Q: What does DD-PBE0 on HSE06 geometries give for a Ge-vacancy complex (V_Si–Ge_Si) in diamond cubic Si (charge -1, spin 3/2, about C3v symmetry, nucleus: Si with 4 Si at 2.36 to 2.37 Å, 2.36 Å from the atom with the most spin, mean of 6 alike) (remark: the ground state is unsure)?
A: The net spin on the atom (in its Voronoi cell) is 0.043 electrons.